Calculated properties

* tetragonal NbCuIn2 (space group P4/mmm), point defect Ti_Nb, 1 of 8 replaced: DFT (r2SCAN) density of states within about 0.4 eV of the Fermi energy 0.282 states/eV per atom
* orthorhombic RhPt5In2 (space group Pbam), neutral point defect Rh_In, cell size N_atoms = 32: DFT (r2SCAN) density of states within about 0.4 eV of the Fermi energy 0.852 states/eV per atom
* orthorhombic Hf5Ga (space group Cmmm): r²SCAN+SOC (remark: doubtful: it includes the strain energy of another functional's geometry) enthalpy of formation -0.13 eV/atom
* monoclinic AsP3 (space group Pm), 2D sheet, 2-layer stack: DFT (r2SCAN) (remark: doubtful) ionisation energy 5.48 eV